| Crystal | Case | Method | Remark | Intrinsic coercive field from the path's steepest slope (forward) [MV/cm] | Intrinsic coercive field from the path's steepest slope (backward) [MV/cm] |
|---|---|---|---|---|---|
| wurtzite Al0.75Sc0.25N with Y on 16.7% of the cation sites | (0001) film at +2% biaxial strain, one quasi-random Al28Sc12Y8N48 cell, uniform polarization reversal through the layered hexagonal structure | DFT (LDA) | the same calculation in r2SCAN+rVV10 missed its lab check; real films switch at far lower fields | 11.5 | 12.0 |
| lanthanum-doped wurtzite Ga0.75Sc0.25N (16.7% of cation sites) | cell relaxed to zero stress, single Ga28Sc12La8N48 SQS, all units switched together via the layered hexagonal phase | DFT-r2SCAN | the same calculation in r2SCAN+rVV10 missed its lab check; real films switch at far lower fields | 20.1 | 22.4 |
| gallium-doped wurtzite Al0.75Sc0.25N (8.33% of cation sites) | cell relaxed to zero stress, single Al32Sc12Ga4N48 SQS, all units switched together via the layered hexagonal phase | DFT-r2SCAN | the same calculation in r2SCAN+rVV10 missed its lab check; real films switch at far lower fields | 20.3 | 19.5 |
| Pca2₁ Hf0.5Zr0.5O2 with 6.25% Ti on the cation sites | Hf15Zr15Ti2O64 SQS (one configuration), (111) film strained biaxially by +2%, collective polarization reversal, o-t-o path | DFT-r2SCAN | the same calculation in r2SCAN+rVV10 missed its lab check; real films switch at far lower fields | 9.8 | 8.8 |
| charge-compensated Gd/Si co-doped polar orthorhombic ZrO2 (Pca2_1) with Gd on 6.25% and Si on 3.12% of cation sites and vacancies on 1.56% of O sites | zero stress, single Zr29Gd2SiO63 SQS, homogeneous polarization switching via the tetragonal phase | DFT-r2SCAN | the same calculation in r2SCAN+rVV10 missed its lab check; real films switch at far lower fields | 8.1 | 4.7 |
| noncentrosymmetric orthorhombic Pca2₁ polymorph of ZrO2 | (001) film, +2% biaxial strain, homogeneous switching via Pbcm with O crossing the cation planes | DFT (LDA) | the same calculation in r2SCAN+rVV10 missed its lab check; real films switch at far lower fields | 13.5 | 13.5 |
| Mg-doped polar orthorhombic Hf0.5Zr0.5O2 (Pca2₁) with Mg on 3.12% of cation sites and charge-compensating vacancies on 1.56% of O sites | (111) layer under equibiaxial strain of -1%, one Zr16Hf15MgO63 special quasi-random cell, domain-wall-free switching through Pbcm with oxygen displaced across the cation layers | DFT-r2SCAN | the same calculation in r2SCAN+rVV10 missed its lab check; real films switch at far lower fields | 16.1 | 16.3 |
| Pca2₁ HfO2 with Zr on 75% of cation sites, the dopants filling neighbouring cation planes one after another along b | mechanically free Zr24Hf8O64 cell, single-domain switching by way of Pbcm, oxygen traversing the cation layers | DFT-PBEsol | the same calculation in r2SCAN+rVV10 missed its lab check; real films switch at far lower fields | 15.3 | 15.3 |
| polar o-Hf0.5Zr0.5O2 co-doped on the cation sublattice with In (12.5%) and Ta (12.5%) | unstressed, one Hf12Zr12In4Ta4O64 SQS, uniform polarization inversion, SA-type oxygen displacement across the cation planes, Pbcm structure on the path | DFT-PBEsol | the same calculation in r2SCAN+rVV10 missed its lab check; real films switch at far lower fields | 17.6 | 15.8 |
| polar orthorhombic (Pca21) Hf0.5Zr0.5O2 with In on 12.5% of the cation sites and compensating vacancies on 3.12% of the O sites | stress-free, one quasi-random Hf14Zr14In4O62 cell, uniform polarization reversal with oxygen crossing the cation planes, through Pbcm | DFT-PBEsol | the same calculation in r2SCAN+rVV10 missed its lab check; real films switch at far lower fields | 18.9 | 19.6 |
| o-ZrO2 (Pca2₁, polar) with 3.12% of O sites vacant and uncompensated | mechanically free Zr32O62 cell, single-domain switching by way of Pbcm, oxygen traversing the cation layers | DFT-PBEsol | the same calculation in r2SCAN+rVV10 missed its lab check; real films switch at far lower fields | 13.0 | 12.8 |
| noncentrosymmetric orthorhombic Pca2₁ polymorph of Hf0.5Zr0.5O2 | (111)-oriented film at -3% epitaxial strain, biaxial, one Hf16Zr16O64 special quasirandom structure, uniform switching in which polar layers become spacers and vice versa | DFT (LDA) | the same calculation in r2SCAN+rVV10 missed its lab check; real films switch at far lower fields | 9.6 | 9.2 |
| cation-deficient wurtzite GaN with 4.17% of cation sites vacant to compensate Zr on 12.5% of cation sites | cell relaxed to zero stress, single Ga40Zr6N48 SQS, all units switched together via the layered hexagonal phase | DFT-r2SCAN | the same calculation in r2SCAN+rVV10 missed its lab check; real films switch at far lower fields | 27.5 | 28.0 |
| Lu-doped polar orthorhombic HfO2 (Pca2₁) with Lu on 12.5% of cation sites and charge-compensating vacancies on 3.12% of O sites | unstressed, one Hf28Lu4O62 SQS, uniform polarization inversion, SA-type oxygen displacement across the cation planes, Pbcm structure on the path | DFT-PBEsol | the same calculation in r2SCAN+rVV10 missed its lab check; real films switch at far lower fields | 20.9 | 27.1 |
| scandium-doped wurtzite AlN (33.3% of cation sites) | (0001) thin film, in-plane biaxial strain -2%, one Al32Sc16N48 quasirandom supercell, homogeneous ferroelectric switching along the path through the planar h-BN-like configuration | DFT-r2SCAN | the same calculation in r2SCAN+rVV10 missed its lab check; real films switch at far lower fields | 31.6 | 31.5 |
| polar o-phase Hf0.5Zr0.5O2 (Pca2_1) doped with Al on 6.25% of cation sites, with 1.56% of the O sites vacant for charge compensation and a further 1.56% vacant uncompensated | zero external stress, one special quasi-random Hf15Zr15Al2O62 cell, domain-wall-free switching with interchange of the spacer and polar layers | DFT-PBEsol | the same calculation in r2SCAN+rVV10 missed its lab check; real films switch at far lower fields | 10.2 | 5.6 |
| noncentrosymmetric orthorhombic Pca2₁ polymorph of HfO2 | (101) film, +1% biaxial strain, homogeneous switching via the tetragonal phase | DFT-PBEsol | the same calculation in r2SCAN+rVV10 missed its lab check; real films switch at far lower fields | 17.5 | 17.3 |
| Mg-doped polar orthorhombic ZrO2 (Pca2₁) with Mg on 3.12% of cation sites and charge-compensating vacancies on 1.56% of O sites | (111) layer under equibiaxial strain of -3%, one Zr31MgO63 special quasi-random cell, domain-wall-free switching through Pbcm with oxygen displaced across the cation layers | r2SCAN+rVV10 | this method missed its lab check; real films switch at far lower fields | 11.8 | 12.1 |
| polar o-Hf0.5Zr0.5O2 co-doped on the cation sublattice with Ga (3.12%) and Ta (3.12%) | zero external stress, one special quasi-random Hf15Zr15GaTaO64 cell, domain-wall-free switching with interchange of the spacer and polar layers | DFT-PBEsol | the same calculation in r2SCAN+rVV10 missed its lab check; another path to the same state is lower; real films switch at far lower fields | 13.6 | 13.8 |
| Yb-doped polar orthorhombic Hf0.5Zr0.5O2 (Pca2₁) with Yb on 6.25% of cation sites and charge-compensating vacancies on 1.56% of O sites | unstressed, one Hf15Zr15Yb2O63 SQS, uniform polarization inversion, SA-type oxygen displacement across the cation planes, Pbcm structure on the path | DFT-PBEsol | the same calculation in r2SCAN+rVV10 missed its lab check; real films switch at far lower fields | 17.8 | 16.5 |
| polar Pca21 HfO2 containing 6.25 Al atoms per 100 cation sites and 1.56 compensating vacancies per 100 O sites (dopants successively filling adjacent cation sheets normal to [001]) | mechanically free Hf30Al2O63 cell, single-domain switching by way of Pbcm, oxygen traversing the cation layers | DFT-r2SCAN | the same calculation in r2SCAN+rVV10 missed its lab check; real films switch at far lower fields | 14.5 | 14.5 |
| wurtzite AlN with Ge on 18.8% of the cation sites and compensating vacancies on 6.25% of the cation sites | stress-free, one quasi-random Al36Ge9N48 cell, uniform polarization reversal through the layered hexagonal structure | DFT-PBEsol | the same calculation in r2SCAN+rVV10 missed its lab check; real films switch at far lower fields | 25.3 | 24.7 |
| Lu-doped polar orthorhombic HfO2 (Pca2₁) with Lu on 6.25% of cation sites and charge-compensating vacancies on 1.56% of O sites | zero external stress, one special quasi-random Hf30Lu2O63 cell, domain-wall-free switching with interchange of the spacer and polar layers | DFT-r2SCAN | the same calculation in r2SCAN+rVV10 missed its lab check; another path to the same state is lower; real films switch at far lower fields | 14.6 | 12.9 |
| polar orthorhombic (Pca21) HfO2 with In on 12.5% of the cation sites and compensating vacancies on 3.12% of the O sites | stress-free, one quasi-random Hf28In4O62 cell, uniform polarization reversal with oxygen crossing the cation planes, through Pbcm | DFT (LDA) | the same calculation in r2SCAN+rVV10 missed its lab check; real films switch at far lower fields | 17.8 | 18.0 |